crystal; space group; case; method; remark; result
O6Si2V; C2/c, #15; (001) facet, 7.5 Å slab; HSE06; doubtful: the run may have ended in a false, metastable or unconverged electronic or spin state; "N(E) within ~0.2 eV of E_F 0.132 states/eV per atom; near-E_F spin polarization 100 %"
Cu2GaMg3Y3; P-62m, #189; -; HISS; doubtful; N(E) within ~0.2 eV of E_F 0.498 states/eV per atom
Ge3Sc; Cmcm, #63; (001) facet, 5.7 Å slab; r²SCAN+SOC; doubtful; N(E) within ~0.2 eV of E_F 0.583 states/eV per atom
Hf3InZn2; P4/mmm, #123; (101) facet, 11.7 Å slab; r²SCAN+rVV10; -; N(E) within ~0.2 eV of E_F 0.998 states/eV per atom
TaNbN; P21/m; -; PBEsol; -; N(E) within ~0.2 eV of E_F 0.379 states/eV per atom
CN5Nb2Ti4; C2/m, #12; (100) facet, 9.1 Å slab; PBEsol; -; N(E) within ~0.2 eV of E_F 0.472 states/eV per atom
Ga2HfMo2; -; slab cut parallel to the (100) plane, with a thickness of about 10 Å, orientation given in the ordered crystal's own axes; r2SCAN; -; N(E) within ~0.2 eV of E_F 0.652 states/eV per atom
Co3Ni2Si5; P4/mmm, #123; -; mBEEF; -; N(E) within ~0.2 eV of E_F 0.571 states/eV per atom
CaNiSi3; I4mm, #107; -; r2SCAN; -; N(E) within ~0.2 eV of E_F 0.273 states/eV per atom
MgZn6Ga2; Immm; -; r2SCAN; -; N(E) within ~0.2 eV of E_F 0.303 states/eV per atom
Hf2MoPd; P4/mmm, #123; (110) facet, 9.3 Å slab; HISS; -; N(E) within ~0.2 eV of E_F 0.584 states/eV per atom
GeLaRh; C2/m, #12; -; HSE06; -; N(E) within ~0.2 eV of E_F 0.370 states/eV per atom
Fe2InNb; Fm-3m, #225; -; PBEsol; -; "N(E) within ~0.2 eV of E_F 0.338 states/eV per atom; average Fermi velocity 1.655 10⁵ m/s; G_Hill 104.5 GPa; Young's modulus (Voigt–Reuss–Hill average) 269.3 GPa; second-order elastic constant C11 342.3 GPa; second-order elastic constant C12 148.1 GPa"
CuGeZr; Pnma, #62; (001) facet, 14.6 Å slab; LDA; -; N(E) within ~0.2 eV of E_F 0.651 states/eV per atom
Al2CaMgPt2; P-3m1, #164; (10-10) facet, 3.8 Å slab; PBEsol; -; N(E) within ~0.2 eV of E_F 0.482 states/eV per atom
Ta3Al2; P4/mbm; (100) surface, 6.9 Å film; HSE06; -; N(E) within ~0.2 eV of E_F 0.553 states/eV per atom
FePtTi2; P4/mmm, #123; (110) facet, 4.0 Å slab; mBEEF; -; N(E) within ~0.2 eV of E_F 0.782 states/eV per atom
CrRh3; Pm-3m, #221; (311) facet, 6.8 Å slab; LDA; -; "N(E) within ~0.2 eV of E_F 1.407 states/eV per atom; near-E_F spin polarization 20.33 %; largest atomic spin magnetic moment 2.537 Bohr magnetons"
SrTl3; -; (111) film, about 8 Å thick, with Ca for the outermost Sr; PBEsol+SOC; doubtful: the k-mesh, or the interpolation on it, may be too coarse; N(E) within ~0.2 eV of E_F 0.637 states/eV per atom
NbRhPt3; Cmcm; -; optB86b-vdW; -; N(E) within ~0.2 eV of E_F 0.816 states/eV per atom
GdPdSb; P63mc; (10-10) surface, 11.8 Å film; HSE06; -; "N(E) within ~0.2 eV of E_F 0.134 states/eV per atom; near-E_F spin polarization 64.73 %; largest atomic spin magnetic moment 7.112 Bohr magnetons"
Co3Fe3Ni; R3m, #160; -; PBEsol; -; "N(E) within ~0.2 eV of E_F 1.230 states/eV per atom; near-E_F spin polarization -29.91 %; largest atomic spin magnetic moment 2.368 Bohr magnetons"
AuInMg; -; slab cut parallel to the (110) plane, ≈9 Å thick, Au → Ag substitution at the outermost Au sites; PBEsol; -; N(E) within ~0.2 eV of E_F 0.416 states/eV per atom
IrS4Sn; C2/m, #12; -; LDA; -; N(E) within ~0.2 eV of E_F 0.735 states/eV per atom
Y5ZrN6; C2/m; (010) surface, 15.3 Å film; PBEsol; -; N(E) within ~0.2 eV of E_F 0.216 states/eV per atom
CrRu2; P6_3/mmc, #194; (10-10) facet, 14.2 Å slab; MVS; doubtful; "N(E) within ~0.2 eV of E_F 0.835 states/eV per atom; near-E_F spin polarization 11.15 %; largest atomic spin magnetic moment 3.339 Bohr magnetons"
AlCaPt; Pnma, #62; (100) facet, 10.6 Å slab; r2SCAN; doubtful; N(E) within ~0.2 eV of E_F 0.565 states/eV per atom
Cu8Fe; I4/mmm, #139; (100) facet, 7.6 Å slab; PBEsol; not the ground state; "N(E) within ~0.2 eV of E_F 0.745 states/eV per atom; largest atomic spin magnetic moment 2.733 Bohr magnetons"
SrCuSn2; -; (001) film, about 9 Å thick, with Al for the outermost Sn; optPBE-vdW; -; N(E) within ~0.2 eV of E_F 0.476 states/eV per atom
MoPt5V4; P4/mmm, #123; (110) facet, 3.8 Å slab; vdW-DF-C09; -; N(E) within ~0.2 eV of E_F 1.159 states/eV per atom
L12 Fe3Ni; Pm-3m, #221; (111) facet, 8.0 Å slab; PBEsol; -; "N(E) within ~0.2 eV of E_F 1.329 states/eV per atom; near-E_F spin polarization -19.38 %; largest atomic spin magnetic moment 2.600 Bohr magnetons"
GeSc5Te5; C2/m, #12; (100) facet, 6.0 Å slab; r²SCAN+SOC; -; N(E) within ~0.2 eV of E_F 0.522 states/eV per atom